DFT results

We ran DFT-HSE06 on Sn_{W} in WMnN2 (P63/mmc, no. 194) (1 out of 8) (remark: doubtful: the cells may be in different spin or electronic states, so their differences needn't come from the stated change) and found that its density of states N(E) averaged over approximately EF ± 0.4 eV is 0.200 states/eV per atom, its spin polarisation in the vicinity of the Fermi level is 64.27 %, its total spin moment per cell is 29.98 μB and its max. atomic spin moment ms is 3.784 μB.